Compound & Symmetry & Method & Polycrystalline transverse sound velocity [km s⁻¹] & Debye temperature derived from elastic moduli [K] \\
\hline
orthorhombic GaIn$_5$P$_3$Sb$_3$ & Pmm2, #25 & DFT (PBEsol) & 2.266 & 245.4 \\
cubic Nb$_4$Mn$_4$Ru$_4$Al$_3$Ga & P$\bar{4}$3m, #215 & MACE-MPA-0 (machine-learned potential) & 3.545 & 483.1 \\